DFT results

## thallium gold hafnium telluride (TlAuHfTe3) in No. 11
r2SCAN+rVV10 results
mean atomic volume: 29.1 A^3/atom

## Sr2LaNbO6 in P21/c
r²SCAN results
energy offset between the first and second valence bands: 0.00 eV

## Bi4MgP8O28 in No. 1
r²SCAN results
N(E_F) including spin-orbit coupling: 0.21 per eV per atom

## calcium platinum germanide (Ca3Pt2Ge3) in No. 63
r²SCAN results
bulk modulus K: 76 GPa

## TlAgC2O6 in No. 148
r2SCAN shifted to the HSE06 gap results
long-wavelength index of refraction: 1.95
electronic dielectric constant: 3.81
refractive index at a wavelength of 589 nm: 2.07
Δn (long-wavelength limit): 0.226
optical birefringence at 589 nm: 0.253
absorption threshold for vertical transitions at α = 1 μm⁻¹: 2.48 eV

## NiInZrSe3 in P21/m
r²SCAN results
principal EFG component V_zz at the Ni site: 3.78 ×10²¹ V/m²
Ni quadrupolar asymmetry parameter η_Q: 0.60
Ni quadrupolar coupling magnitude: 14.8 MHz
highest ν_NQR(Ni): 7.83 MHz
principal EFG component V_zz at the In site: 2.01 ×10²¹ V/m²
In quadrupolar asymmetry parameter η_Q: 0.50

## intermetallic YNiCuAl in No. 160
r²SCAN results
G-modulus: 43.6 GPa
modulus of elasticity in tension: 113 GPa
negative ratio of transverse to axial strain: 0.29
calculated density: 5.75 g/cc
bulk modulus: 85.6 GPa
elastic anisotropy (universal index): 0.65

## ScAuAs2O7 in No. 5
r²SCAN results
bulk modulus K: 93 GPa

## intermetallic YAgIn2 in No. 139
r²SCAN results
bulk modulus K: 69 GPa

## cesium sodium yttrium bromide (Cs2NaYBr6) in No. 14
r2SCAN+rVV10 results
Na quadrupolar coupling magnitude: 0.058 MHz
highest ν_NQR(Na): 0.029 MHz
principal EFG component V_zz at the Y site: 0.13 ×10²¹ V/m²
Y quadrupolar asymmetry parameter η_Q: 0.53

## barium indium aluminum germanide (Ba3InAlGe2) in No. 44
r²SCAN results
plasma energy: 2.06 eV
root-mean-square Fermi velocity: 3.66 ×10⁵ m/s
ρλ: 45.3 ×10⁻¹⁶ Ω m²
smallest principal plasma frequency: 0.63 eV
maximum plasma frequency: 2.86 eV
ρ_0λ along the best axis: 24.2 ×10⁻¹⁶ Ω m²

## lithium tungstate-IV in No. 15
r²SCAN results
electron density-of-states effective mass: 15 m_e
conduction band effective density of states N_c at 300 K: 1.4e+21 cm^-3
gap to the next-higher conduction band: 0.16 eV
hole eff. mass: 3.6 m_e
density of states effective mass of holes: 6.5 m_e
effective density of states in the valence band at 300 K: 4.2e+20 cm^-3

## MoNi2Pt5 in Pbam
r²SCAN results
Ni-site μ_spin magnitude (incl. SOC): 0.45 μB

## RbPuSn2Br8 in P-1
r2SCAN+rVV10 results
spacing between the uppermost valence band and the next one of like spin: 0.15 eV
energy separation between the spin-up and spin-down valence-band maxima: 1.03 eV

## Li2BeI4 in I-42m
r2SCAN+rVV10 results
hole effective mass in the ab plane: 2.8 m_e
hole effective mass along c: 3.5 m_e

## rubidium barium uranium sulfide (Rb2Ba3US6) in No. 12
r2SCAN+rVV10 results
spacing between the uppermost valence band and the next one of like spin: 0.05 eV